Calculated properties

Compound, Space group, Case, Theory, Remark, Result
2H-WS2, P63/mmc, Na on W's site, DFT-HSE06, a less sure level, transition level above valence band (0/-1) 0.19 eV; transition level below conduction band (0/-1) 1.40 eV; transition level above valence band (-1/-2) 0.98 eV; transition level below conduction band (-1/-2) 0.61 eV
monoclinic HfO2, P21/c, "B on Hf's site, net spin 1 μB at charge 0 and 0 μB at charge -1", HISS, it has rearranged away from the named sites; this method missed its lab check, transition level above valence band (0/-1) 1.36 eV; transition level below conduction band (0/-1) 5.22 eV
single N-for-O substitution in amorphous-phase InGaZnO4, -, "at the position of a host O atom formerly bound to In (2.05 Å), In (2.06 Å) and In (2.12 Å)", DFT-r2SCAN, "a learned potential made the glass; not checked against measurements, and a related check on crystals missed; one site in one model; includes a lasting rearrangement of the glass", transition level above valence band (+1/-1) 0.53 eV
2H-MoS2, P63/mmc, Co on Mo's site, r²SCAN+rVV10 with HSE06 band edges, less sure for a partly filled d or f shell; this method missed its lab check, transition level above valence band (0/-1) 0.68 eV; transition level below conduction band (0/-1) 0.80 eV; transition level above valence band (-1/-2) 1.02 eV; transition level below conduction band (-1/-2) 0.46 eV
4H-carborundum, -, "Si-site vanadium, at the k site of Si, total magnetic moment 1 μ_B for q = 0 and 2 μ_B for q = -1", HISS, this method missed its lab check, transition level above valence band (0/-1) 1.98 eV; transition level below conduction band (0/-1) 1.70 eV
β-trisilicon tetranitride, -, "Zn_Si, total magnetization (μB): 1 for q = -1, 0 for q = -2", HISS, this method missed its lab check, transition level above valence band (-1/-2) 1.97 eV; transition level below conduction band (-1/-2) 4.65 eV
P_Se–V_Se complex with both defects in the same Se plane of free-standing monolayer 2H-WSe2, -, -, dielectric-dependent range-separated hybrid r²SCAN, depends on the cell's size; a charge is only barely stable; such values missed their lab check, transition level above valence band (+1/0) 0.04 eV; transition level below conduction band (+1/0) 2.54 eV; transition level relative to the vacuum level (+1/0) -5.73 eV
S-site B in free-standing 1T-HfS2 single layer, -, -, r²SCAN+rVV10, depends on the cell's size; such values missed their lab check, transition level above valence band (0/-2) 1.78 eV; transition level below conduction band (0/-2) -0.16 eV; transition level relative to the vacuum level (0/-2) -4.92 eV
wurtzite gallium(III) nitride, -, "Ta_Ga, total magnetization (μB): 0 for q = +2, 1 for q = +1", HISS, this method missed its lab check, transition level above valence band (+2/+1) 3.25 eV; transition level below conduction band (+2/+1) 0.81 eV
Nb_B defect in a freestanding h-BN monolayer, -, -, r²SCAN+rVV10, such values missed their lab check, transition level above valence band (+2/+1) -1.67 eV; transition level relative to the vacuum level (+2/+1) -7.71 eV; transition level above valence band (+1/0) 1.42 eV; transition level relative to the vacuum level (+1/0) -4.62 eV; transition level above valence band (0/-1) 4.16 eV; transition level relative to the vacuum level (0/-1) -1.88 eV
α-quartz germanium oxide, #152, Ru_i, r²SCAN with HSE06 band edges, a lower state may be missing; less sure for a partly filled d or f shell; the host's gap may be too narrow, transition level above valence band (+1/0) 3.63 eV; transition level below conduction band (+1/0) 1.86 eV
disilicon dinitride oxide (Si2ON2), #36, P_N, DFT-HSE06, the host's gap may be too narrow, transition level above valence band (+1/0) 0.80 eV; transition level below conduction band (+1/0) 5.79 eV; transition level above valence band (0/-2) 5.72 eV; transition level below conduction band (0/-2) 0.88 eV